Computed values

| compound | symmetry | system | method | remark | r2SCAN final-state (FS) energy of H2 split into neighbouring adsorbates [eV] |
|---|---|---|---|---|---|
| InV3O9 | C2/c | (101) surface | r²SCAN | on (101), next to O | -0.75 |
| (110) stannite-type Cu2CdGeTe4 surface | - | - | r²SCAN | on (110), next to Cd, Cu and Te | 0.29 |